DFT results

SF₄ on θ = 0.25 ML O (fcc hollows, 2×2) on Ir(111), coverage 0.98 per nm², intact / r2SCAN+rVV10 (remark: at best metastable, as a reacted form is lower in r2SCAN+rVV10) / length of the shortest adsorbate-to-surface S-Ir bond: 2.23 Å / largest change in S-F bond length on adsorption: -0.018 Å